- KAg23Ni7InF48 in P-1: r2SCAN+U calculated energy gap 0.00 eV
- ordered Ga₂Sn₀.₈₇₅Ge₀.₁₂₅O₅ in No. 25: r2SCANh volume 11.6 Å^3/atom
- Ge₂₉Se₂₇ in No. 8: r2SCAN+D4 D_calc 4.47 g/cm^3, energy above the convex hull of competing phases 66 meV/atom, Fermi-level density of states 0.05 per eV per atom
- Ca9Y2O12 in C2/m, (111) surface: r2SCAN surface energy σ 1.02 J/m²
- PdAs2 in Pa-3, (100) surface: RPBE (remark: on (100), nearest to As, at a higher saddle than the lowest, with the bond at 1.33 Å) RPBE energy of the O₂ dissociation transition state relative to the gas-phase molecule and clean surface 0.10 eV
- Cl₈GeH₈S₈Zn₇ in No. 1: r2SCAN formation enthalpy -0.77 eV per atom
- samarium(III) formate in No. 160: r2SCAN+rVV10 formation enthalpy -1.58 eV per atom
- copper(II) bisulfate in No. 14: r2SCAN+U+rVV10 shear modulus of elasticity 20 GPa, E 49 GPa
- ordered LiSrGa₀.₅Al₀.₅N₂ in No. 2: DD-RSH-CAM with spin-orbit coupling calculated energy gap 3.82 eV
- HgInTe₄Tl in No. 82: r2SCAN+rVV10 shear modulus of elasticity 14 GPa, E 36 GPa
- MgGaF5 in C2/c: HSE06 calculated minimum vertical gap between the valence and conduction bands 8.05 eV
- 4H-gold: r2SCAN K0 154 GPa; vs experiment: Au (Fm-3m): bulk modulus 173.2 GPa (300 K)